Calculated properties

TiV3C2AsP in Cm, no. 8
functional: HSE06
remark: doubtful: it includes the strain energy of another functional's geometry
E_mix (ref. TiV3C2P2 and TiV3C2As2, both P3m1): 7.385 meV atom⁻¹